A Ge–P defect pair (Ge_{Si}–P_{Si}) in β-Si3N4 (charge -1) was studied in r2SCAN (remark: such values missed their lab check), where its initial-state N 1s core-level binding-energy shift relative to the perfect crystal (single atom 3.6 Å from the defect center, highest value among 3 inequivalent sites at that distance) equals -0.24 eV, its defect-induced change in the 2p binding energy of one silicon atom 3.8 Å from the center of the defect (initial-state model, relative to the perfect crystal) equals -0.31 eV, its defect-induced change in the 1s binding energy of one nitrogen atom 4.4 Å from the center of the defect (initial-state model, relative to the perfect crystal) equals -0.75 eV, its N 1s binding energy shift from the defect-free crystal in the initial-state approximation, for one atom 5.0 Å from the defect centre (lower value of 2 site types at this distance) equals -0.86 eV and its initial-state ΔE_B(N 1s) w.r.t. perfect crystal (one atom at r = 5.0 Å from defect center, higher-valued of 2 site types at this r) equals -0.73 eV.